Calculated properties

compound & space group & system & theory & remark & result \\
\hline
AlCr2Fe & Pmmm, #47 & -1.2% equibiaxial strain in (001) & DFT-PBEsol & doubtful & longest Al–neighbour distance in the first coordination sphere 2.859 Å; ε⊥ (normal to the (001) plane) 0.765 % \\
AgInTaZn & P4mm, #99 & - & DFT (LDA) & - & electronic density of states near the Fermi level (within about 0.2 eV) 0.298 states/eV per atom; ⟨vF⟩ 5.811 10⁵ m/s \\